trigonal ordered Al0.5Ga0.5SiO3 in P31m
functional: HSE06 hybrid DFT
remark: doubtful: it includes the strain energy of another functional's geometry
E_mix (ref. GaSiO3 and AlSiO3, both P-31m): -17.86 meV/atom